Simulation summary

Task: estimate the DFT (r2SCAN) result for MgCd₂S₃ (Cmc2₁).
Answer: shear modulus 18 GPa and Young's modulus 49 GPa

Task: estimate the r2SCAN+rVV10 result for HoMg₂S₃ (P-3m1).
Answer: shear modulus 56 GPa and Young's modulus 139 GPa

Q: What does DFT (r2SCAN) give for Zr₅Pb₃ (P6₃/mcm)?
A: The shear modulus is 44.7 GPa and the Young's modulus is 117 GPa.

Q: What does DFT (r2SCAN) give for Sc₃Bi₂Se (Fddd)?
A: The shear modulus is 41 GPa and the Young's modulus is 103 GPa.

Q: What does r2SCAN+rVV10 give for CdIn₃AsSe₄ (P1)?
A: The shear modulus is 17 GPa and the Young's modulus is 44 GPa.

Q: What does DFT (r2SCAN) give for Li₂LaY₂Ga (P4/mmm)?
A: The shear modulus is 23 GPa and the Young's modulus is 56 GPa.

Task: estimate the DFT (r2SCAN) result for Ba3LaLu2ScO9 (I4mm).
Answer: shear modulus 55 GPa and Young's modulus 141 GPa

Q: What does DFT (r2SCAN) give for Mg4Pt7Ga6 (Im-3m)?
A: The shear modulus is 49 GPa and the Young's modulus is 131 GPa.

Task: estimate the r2SCAN+U result for Pb₂CrVO₇F (P2₁).
Answer: shear modulus 19 GPa and Young's modulus 50 GPa

Task: estimate the DFT (r2SCAN) result for MnBe2Al4 (Cmcm).
Answer: shear modulus 65 GPa and Young's modulus 161 GPa

Task: estimate the DFT (r2SCAN) result for InAl₂F₉ (P321).
Answer: shear modulus 43 GPa and Young's modulus 84 GPa

Task: estimate the DFT (r2SCAN) result for Mg7SiN6 (Ibam).
Answer: shear modulus 90 GPa and Young's modulus 220 GPa